DFT results

Sr6SeTe3S2 (C2) was studied in PBEsol, where its formation energy equals -1.9 eV/atom.